Relaxed structures from a DFT study of Mn on In's site at the In core of the 90° Shockley partial in InP (F-43m)

They can include metastable forms and reference structures, such as a clean host or a free molecule. Learned potentials proposed many of the starting structures, and made any amorphous part.

The defect in the dipole's cell (In287MnP288, net moment 6 μB), relaxed in r2SCAN:
576
Lattice="20.4103 -20.5032 0.021 22.9027 20.5032 -0.0398 0 0 16.707" pbc="T T T"
P 11.419 -10.67 0.022
P 21.142 -7.357 0
P 28.3 -7.265 0
In 8.955 -6.376 0.015
In 23.499 -6.416 -0.002
In 30.696 -6.434 0.023
P 30.782 -3.866 0.009
P 37.694 -3.929 -0.001
P 8.855 -3.817 0.015
P 23.694 -3.845 -0.005
In 3.966 -2.98 0.004
In 18.936 -2.996 -0.003
P 19.354 -0.455 -0.008
In 8.179 0.423 0.043
P 36.882 2.939 -0.007
P 22.069 2.989 -0.011
In 17.375 3.899 -0.007
In 24.488 3.865 -0.013
P 17.437 6.442 0.004
P 24.598 6.421 -0.006
P 31.883 6.359 0.039
In 34.309 7.25 -0.007
In 19.83 7.282 -0.005
In 27.02 7.265 0
P 12.647 9.794 -0.014
P 19.84 9.833 0.004
P 27.053 9.827 -0.006
In 15.04 10.628 0.032
In 22.236 10.694 -0.009
In 29.474 10.682 0.007
P 29.441 13.246 -0.015
P 22.184 13.252 -0.015
In 17.391 14.027 -0.004
In 24.588 14.105 -0.021
In 19.64 17.496 -0.032
P 3.548 -0.44 0.055
In 31.867 3.78 0.114
P 15.006 13.176 0.088
In 14.553 0.599 0.184
In 33.183 -3.088 0.289
P 33.934 -0.616 0.903
In 12.031 0.603 1.484
P 36.007 -0.628 1.742
P 12.751 -3.726 1.933
P 22.234 -10.648 2.002
In 19.971 -6.429 2.048
In 12.678 -6.311 2.03
P 30.05 -0.5 2.006
In 25.384 0.444 1.99
In 40.855 0.455 2.037
P 11.422 3.045 2.014
In 6.749 3.906 2.031
In 9.056 7.288 2.029
In 23.227 17.514 2.048
P 22.852 20.06 2.042
P 17.63 -17.503 2.087
In 20.039 -16.628 2.09
P 19.918 -14.083 2.083
P 27.078 -14.056 2.065
In 15.036 -13.262 2.092
In 22.316 -13.183 2.086
P 15.045 -10.685 2.092
P 29.444 -10.676 2.075
In 31.852 -9.898 2.087
In 10.218 -9.77 2.115
In 17.493 -9.843 2.052
In 24.63 -9.837 2.082
P 31.844 -7.36 2.092
P 17.529 -7.266 2.096
P 24.713 -7.273 2.076
P 10.233 -7.182 2.101
In 27.104 -6.429 2.081
P 20.1 -3.854 2.095
P 27.225 -3.867 2.075
P 5.222 -3.819 2.104
In 36.514 -3.141 2.102
In 22.521 -2.975 2.074
In 29.618 -3.043 2.093
In 7.645 -2.925 2.139
In 15.28 -2.946 2.057
P 15.879 -0.446 2.117
P 22.942 -0.43 2.057
In 4.778 0.44 2.128
In 18.265 0.431 2.1
P 4.39 2.981 2.068
P 18.501 2.985 2.082
P 25.707 2.992 2.062
In 35.547 3.723 2.079
In 28.162 3.824 2.073
In 13.784 3.949 2.052
In 20.899 3.855 2.081
P 35.509 6.318 2.068
P 21.003 6.412 2.085
P 28.242 6.392 2.082
P 13.839 6.479 2.082
In 30.677 7.238 2.132
In 16.245 7.266 2.093
In 23.404 7.28 2.084
P 16.245 9.81 2.115
P 23.436 9.84 2.082
P 30.706 9.82 2.096
In 18.635 10.663 2.094
In 25.847 10.697 2.081
P 18.586 13.216 2.094
P 25.812 13.259 2.071
In 20.972 14.088 2.076
In 28.228 14.123 2.076
P 20.84 16.644 2.057
In 34.223 -6.54 2.223
P 7.237 -0.384 2.252
P 33.034 2.884 2.251
P 34.167 -4.002 2.411
In 32.351 0.416 2.65
P 12.32 -0.429 3.874
In 28.827 0.426 4.038
In 37.089 0.43 3.992
In 21.115 -9.848 4.131
In 11.637 -2.903 4.09
P 26.443 -0.441 4.129
P 39.571 -0.435 4.054
P 14.923 2.979 4.122
P 36.853 2.972 4.148
P 7.879 3.106 4.141
In 39.294 3.846 4.128
In 10.265 3.952 4.114
P 10.255 6.488 4.119
P 24.439 16.649 4.141
In 19.639 17.529 4.133
P 21.228 -17.515 4.177
In 23.624 -16.645 4.178
P 16.28 -14.101 4.177
P 23.5 -14.099 4.169
In 18.705 -13.236 4.168
In 25.891 -13.241 4.171
P 11.424 -10.681 4.194
P 18.683 -10.681 4.167
P 25.845 -10.693 4.164
In 28.238 -9.871 4.165
In 13.843 -9.773 4.167
P 21.137 -7.279 4.164
P 28.245 -7.329 4.172
P 13.865 -7.186 4.151
In 30.655 -6.595 4.186
In 16.324 -6.378 4.17
In 23.538 -6.414 4.161
In 9.032 -6.25 4.192
P 30.641 -4.071 4.165
P 23.684 -3.851 4.164
P 37.705 -3.902 4.204
P 16.432 -3.807 4.189
P 9.063 -3.641 4.196
In 3.94 -2.991 4.183
In 18.903 -2.978 4.172
In 26.087 -2.991 4.159
P 3.546 -0.448 4.174
P 19.347 -0.438 4.225
In 1.138 0.442 4.151
In 14.719 0.413 4.202
In 21.784 0.435 4.171
P 29.356 2.946 4.183
P 22.083 2.987 4.164
In 17.314 3.837 4.164
In 24.502 3.856 4.154
P 17.407 6.393 4.181
P 24.614 6.419 4.165
P 31.88 6.351 4.244
In 34.313 7.235 4.163
In 12.651 7.295 4.169
In 19.804 7.252 4.173
In 27.034 7.279 4.166
P 12.64 9.832 4.174
P 19.828 9.807 4.177
P 27.079 9.849 4.165
In 15.048 10.616 4.211
In 22.223 10.678 4.171
In 29.502 10.728 4.175
P 22.175 13.236 4.164
P 29.508 13.311 4.158
In 17.394 14.045 4.189
In 24.577 14.094 4.157
In 31.85 3.772 4.333
P 15.027 13.154 4.265
In 8.348 0.595 4.37
In 32.925 -3.126 4.49
P 32.252 -0.635 5.129
In 10.865 0.598 5.671
P 30.173 -0.633 5.949
P 36.125 -0.501 6.137
In 40.822 0.438 6.147
In 19.961 -6.415 6.249
In 29.581 -3.129 6.238
In 25.352 0.458 6.244
P 11.43 3.046 6.178
In 20.89 3.841 6.249
In 13.821 3.868 6.222
In 28.127 3.854 6.244
P 13.833 6.42 6.239
In 9.061 7.283 6.221
P 25.803 13.243 6.243
In 20.972 14.096 6.249
In 28.219 14.102 6.24
P 20.835 16.654 6.225
In 23.223 17.525 6.226
P 22.855 20.074 6.192
P 17.604 -17.515 6.261
In 20.022 -16.652 6.264
P 19.903 -14.099 6.266
P 27.081 -14.063 6.27
In 15.078 -13.221 6.265
In 22.313 -13.243 6.263
P 15.057 -10.655 6.256
P 22.271 -10.688 6.26
P 29.446 -10.676 6.258
In 31.849 -9.876 6.288
In 10.221 -9.773 6.28
In 17.491 -9.819 6.252
In 24.67 -9.835 6.255
P 17.531 -7.256 6.254
P 24.703 -7.278 6.26
P 31.843 -7.336 6.299
P 10.233 -7.184 6.278
In 27.102 -6.454 6.263
In 12.676 -6.311 6.262
P 20.104 -3.852 6.254
P 27.189 -3.898 6.26
P 5.204 -3.846 6.261
P 12.741 -3.722 6.269
In 22.528 -2.983 6.254
In 36.507 -3.048 6.276
In 7.618 -2.937 6.262
In 15.251 -2.925 6.299
P 7.015 -0.441 6.314
P 22.943 -0.439 6.259
In 4.636 0.438 6.288
In 18.123 0.431 6.304
P 4.383 2.988 6.252
P 18.482 2.977 6.255
P 25.687 3.003 6.253
In 35.641 3.846 6.278
In 6.753 3.896 6.257
P 20.999 6.402 6.259
P 28.232 6.414 6.263
P 35.559 6.405 6.254
In 16.229 7.25 6.27
In 23.403 7.267 6.252
In 30.664 7.264 6.307
P 16.241 9.797 6.298
P 23.433 9.828 6.256
P 30.702 9.838 6.27
In 18.634 10.65 6.266
In 25.845 10.682 6.253
P 18.594 13.201 6.267
In 34.234 -6.53 6.368
P 15.656 -0.383 6.417
P 33.22 2.941 6.432
P 34.191 -3.986 6.486
In 33.844 0.465 6.822
P 10.568 -0.448 8.047
In 29.124 0.434 8.192
In 37.362 0.406 8.17
In 25.891 -13.2 8.346
P 25.871 -10.652 8.348
In 28.272 -9.82 8.346
P 13.896 -7.232 8.329
In 16.342 -6.405 8.349
P 16.483 -3.846 8.346
P 23.693 -3.84 8.348
In 26.098 -2.965 8.342
In 11.276 -2.923 8.262
P 19.354 -0.456 8.346
P 39.75 -0.452 8.28
P 26.637 -0.433 8.259
In 21.762 0.439 8.33
P 36.88 2.938 8.346
P 7.931 2.986 8.323
P 22.069 2.988 8.342
P 29.39 2.976 8.311
P 14.992 3.109 8.336
In 10.288 3.905 8.278
In 17.375 3.9 8.347
In 24.488 3.864 8.34
In 39.296 3.858 8.324
P 10.252 6.447 8.302
P 24.598 6.42 8.348
In 12.653 7.254 8.327
In 19.83 7.282 8.349
In 34.31 7.25 8.346
P 12.646 9.794 8.34
P 27.053 9.827 8.348
In 22.236 10.694 8.344
P 29.441 13.246 8.338
P 22.184 13.252 8.338
In 17.391 14.027 8.35
In 24.588 14.105 8.332
P 24.457 16.662 8.314
In 19.639 17.496 8.322
P 21.221 -17.519 8.355
In 23.616 -16.65 8.36
P 16.283 -14.089 8.361
P 23.51 -14.096 8.355
In 18.707 -13.233 8.359
P 11.42 -10.669 8.375
P 18.674 -10.674 8.356
In 13.85 -9.804 8.352
In 21.093 -9.825 8.354
P 21.134 -7.262 8.354
P 28.301 -7.265 8.354
In 8.954 -6.375 8.369
In 23.545 -6.406 8.352
In 30.699 -6.433 8.376
P 30.782 -3.866 8.362
P 37.694 -3.929 8.353
P 8.854 -3.817 8.368
In 3.966 -2.98 8.358
In 18.932 -2.996 8.35
P 3.548 -0.44 8.409
In 1.116 0.434 8.351
In 8.179 0.42 8.395
P 17.438 6.442 8.357
P 31.884 6.36 8.393
In 27.019 7.265 8.354
P 19.84 9.833 8.357
In 15.039 10.628 8.386
In 29.474 10.682 8.361
P 15.006 13.176 8.442
In 14.552 0.598 8.539
In 31.867 3.781 8.467
In 33.184 -3.088 8.643
P 33.934 -0.616 9.256
In 12.034 0.602 9.831
P 36.007 -0.628 10.096
P 12.75 -3.725 10.286
In 25.384 0.443 10.345
P 17.628 -17.504 10.442
In 20.039 -16.639 10.447
P 19.914 -14.09 10.447
P 27.081 -14.059 10.422
In 22.322 -13.233 10.446
P 15.04 -10.686 10.447
P 22.28 -10.679 10.445
P 29.445 -10.677 10.432
In 31.853 -9.898 10.442
In 24.68 -9.826 10.444
P 31.843 -7.36 10.447
P 24.717 -7.268 10.441
In 27.114 -6.426 10.439
In 12.677 -6.309 10.387
P 27.225 -3.865 10.429
P 20.099 -3.849 10.45
In 22.524 -2.975 10.435
In 29.62 -3.042 10.447
In 15.279 -2.945 10.414
P 30.05 -0.499 10.359
P 22.942 -0.43 10.41
In 40.855 0.453 10.391
P 4.391 2.979 10.425
P 11.422 3.044 10.367
P 18.502 2.984 10.435
P 25.707 2.992 10.416
In 35.547 3.723 10.434
In 28.162 3.823 10.426
In 6.751 3.902 10.385
In 13.784 3.949 10.404
In 20.899 3.855 10.435
P 35.51 6.318 10.422
P 21.003 6.411 10.439
P 28.242 6.392 10.435
P 13.839 6.479 10.436
In 9.059 7.287 10.383
In 16.245 7.266 10.447
In 23.404 7.28 10.438
P 23.436 9.84 10.436
P 30.706 9.82 10.449
In 18.635 10.664 10.447
In 25.847 10.697 10.435
P 18.586 13.216 10.448
P 25.812 13.259 10.425
In 20.972 14.088 10.43
In 28.228 14.123 10.429
P 20.84 16.644 10.411
In 23.227 17.514 10.402
P 22.853 20.06 10.397
In 15.036 -13.265 10.453
In 10.219 -9.77 10.469
In 17.475 -9.829 10.457
P 17.519 -7.259 10.453
P 10.233 -7.182 10.455
In 19.951 -6.416 10.454
P 5.222 -3.819 10.458
In 36.514 -3.141 10.456
In 7.645 -2.926 10.492
P 15.881 -0.446 10.471
In 4.779 0.438 10.482
In 18.266 0.43 10.456
In 30.677 7.238 10.486
P 16.244 9.81 10.469
In 34.223 -6.54 10.577
P 7.239 -0.384 10.605
P 33.034 2.884 10.605
P 34.166 -4.002 10.764
In 32.351 0.416 11.004
P 12.315 -0.427 12.225
In 37.089 0.43 12.346
In 11.637 -2.902 12.445
P 39.57 -0.435 12.409
In 28.828 0.426 12.392
P 21.229 -17.516 12.535
In 23.624 -16.646 12.536
P 16.28 -14.101 12.535
P 23.501 -14.099 12.537
In 18.705 -13.236 12.54
In 25.891 -13.242 12.525
P 11.424 -10.681 12.548
P 18.683 -10.681 12.538
P 25.846 -10.694 12.534
In 28.239 -9.871 12.525
In 13.844 -9.773 12.53
P 21.137 -7.279 12.536
P 28.246 -7.329 12.53
P 13.866 -7.186 12.506
In 30.655 -6.595 12.541
In 16.324 -6.378 12.545
In 23.539 -6.414 12.534
In 9.032 -6.251 12.547
P 30.641 -4.071 12.519
P 23.685 -3.851 12.522
P 16.432 -3.807 12.543
P 9.063 -3.641 12.55
In 3.94 -2.992 12.537
In 18.903 -2.978 12.535
In 26.087 -2.991 12.517
P 3.547 -0.448 12.529
P 26.443 -0.441 12.483
In 1.139 0.442 12.506
In 21.784 0.435 12.526
P 29.356 2.946 12.537
P 14.922 2.979 12.475
P 22.083 2.987 12.518
P 36.853 2.972 12.502
P 7.88 3.106 12.496
In 17.314 3.837 12.517
In 39.294 3.846 12.485
In 24.502 3.856 12.508
In 10.266 3.953 12.467
P 17.407 6.393 12.534
P 24.614 6.419 12.518
P 10.255 6.488 12.474
In 34.313 7.235 12.518
In 12.651 7.295 12.523
In 19.803 7.252 12.526
In 27.034 7.279 12.52
P 12.639 9.832 12.528
P 19.828 9.807 12.531
P 27.079 9.849 12.518
In 22.223 10.678 12.524
In 29.502 10.728 12.528
P 22.175 13.236 12.517
P 29.508 13.311 12.512
In 17.394 14.045 12.542
In 24.577 14.094 12.511
P 24.439 16.649 12.495
In 19.639 17.529 12.487
In 21.116 -9.849 12.571
P 37.705 -3.902 12.558
P 19.349 -0.438 12.58
In 14.716 0.412 12.554
P 31.88 6.351 12.597
In 15.048 10.616 12.565
P 15.027 13.155 12.618
In 8.347 0.595 12.724
In 31.85 3.772 12.687
In 32.926 -3.126 12.844
P 32.252 -0.635 13.482
In 10.866 0.599 14.028
P 30.173 -0.634 14.303
P 36.125 -0.501 14.491
In 40.823 0.44 14.501
P 11.429 3.047 14.532
P 22.855 20.074 14.546
P 17.606 -17.514 14.615
In 20.022 -16.641 14.621
P 19.907 -14.093 14.629
P 27.078 -14.061 14.627
In 15.078 -13.218 14.626
In 22.308 -13.194 14.621
P 15.063 -10.654 14.611
P 29.446 -10.676 14.616
In 31.848 -9.876 14.643
In 10.22 -9.774 14.635
In 24.623 -9.845 14.615
P 17.541 -7.262 14.611
P 24.7 -7.283 14.623
P 10.233 -7.185 14.632
In 27.093 -6.457 14.62
In 12.677 -6.312 14.619
P 20.106 -3.857 14.609
P 27.19 -3.9 14.616
P 5.204 -3.846 14.615
P 12.742 -3.722 14.623
In 29.58 -3.129 14.592
In 22.526 -2.983 14.615
In 36.507 -3.048 14.63
In 7.619 -2.938 14.616
P 22.944 -0.439 14.613
In 4.638 0.441 14.643
In 25.352 0.458 14.599
P 4.382 2.99 14.609
P 18.482 2.977 14.608
P 25.687 3.003 14.607
In 20.89 3.842 14.603
In 35.641 3.846 14.633
In 6.752 3.899 14.612
In 13.82 3.869 14.574
In 28.128 3.854 14.598
P 13.833 6.42 14.593
P 20.999 6.402 14.612
P 28.232 6.414 14.616
P 35.559 6.405 14.608
In 16.229 7.25 14.624
In 9.058 7.284 14.575
In 23.403 7.268 14.605
P 23.433 9.828 14.609
P 30.701 9.838 14.624
In 18.634 10.649 14.619
In 25.845 10.682 14.606
P 18.594 13.2 14.62
P 25.804 13.243 14.597
In 20.972 14.095 14.602
In 28.219 14.102 14.594
P 20.835 16.654 14.579
In 23.223 17.525 14.58
P 22.227 -10.658 14.701
In 17.509 -9.832 14.657
P 31.844 -7.336 14.653
In 34.234 -6.53 14.722
In 19.98 -6.427 14.655
In 15.252 -2.926 14.655
P 7.017 -0.441 14.669
In 18.123 0.431 14.658
In 30.664 7.264 14.661
P 16.241 9.797 14.651
P 34.191 -3.986 14.84
P 15.655 -0.383 14.769
P 33.22 2.941 14.786
In 33.845 0.465 15.176
P 10.569 -0.448 16.404
In 29.124 0.434 16.546
In 37.363 0.408 16.523
In 11.277 -2.924 16.617
P 39.75 -0.452 16.633
P 26.638 -0.434 16.613
In 10.287 3.906 16.632
P 21.221 -17.517 16.709
In 23.612 -16.636 16.713
P 16.289 -14.086 16.714
P 23.5 -14.087 16.708
In 18.705 -13.183 16.712
In 25.879 -13.191 16.699
P 18.767 -10.643 16.71
P 25.86 -10.647 16.702
In 13.851 -9.808 16.705
Mn 21.087 -9.818 16.705
In 28.258 -9.821 16.699
P 13.899 -7.234 16.682
In 16.349 -6.411 16.703
P 16.486 -3.848 16.7
In 26.095 -2.966 16.696
In 1.117 0.438 16.704
In 21.762 0.44 16.684
P 7.93 2.988 16.677
P 29.39 2.976 16.665
P 14.99 3.109 16.69
In 39.298 3.864 16.677
P 10.251 6.447 16.656
In 12.652 7.254 16.681
P 24.457 16.662 16.668
